DFT results

crystal & space group & system & theory & remark & result \\
\hline
RbCd2BO3Br2 & #155 & - & PBEsol & - & elastic Debye temperature 164.5 K \\
V5Si & R-3m & - & RPA@PBEsol & doubtful: it includes the strain energy of another functional's geometry & energy of formation -0.11 eV/atom \\
CaCdZn2Te4 & P-4m2 & - & PBEsol & doubtful & mean electronic relative permittivity 7.662; long-wavelength refractive index (mean over directions) 2.768 \\
Ge3Sn6C & R3m & at 6 GPa & PET-OMAD-S (machine-learned potential) & - & volume 24.6 Å³/atom \\
HfTi4Mn & #2 & - & r2SCAN & - & lattice constant a 4.474 Å; lattice constant b 5.293 Å; lattice constant c 5.468 Å; density 7.077 g/cm³; mean distance to the nearest neighbour 2.552 Å; mean distance from Hf to its 14 nearest neighbours 3.002 Å \\
CaTi2Se5 & #5 & - & MACE-MPA-0 (machine-learned potential) & doubtful: it relaxed to a cell whose proportions differ from the given one's by over 8% & volume 25.4 Å³/atom \\
BeCu2Br3Cl & Cm & - & r2SCAN & - & mean distance from Cl to its 3 nearest neighbours 2.227 Å; mean distance from Br to its 3 nearest neighbours 2.363 Å \\
Zr2Ti3Ir & #166 & - & revTPSS & - & density of states within about 0.2 eV of the Fermi level 1.119 states/eV per atom \\